Simulation summary

DD-RSH-CAM predicts that Si on the O site (Si_O) in ordered Hf0.5Zr0.5O2 (space group Cmmm) (Wyckoff site 4g with 1 Hf and 2 Zr neighbors at an average distance of 2.10 Å) has a r_min(Si–Hf), charge state q = -2 of 2.50 Å, an off-centre displacement of the Si atom at charge -2 of 1.25 Å, a r_min(Si–Hf), charge state q = -3 of 2.52 Å, an off-centre displacement of the Si atom at charge -3 of 1.33 Å, a r_min(Si–Hf), charge state q = -4 of 2.48 Å and an off-centre displacement of the Si atom at charge -4 of 1.39 Å.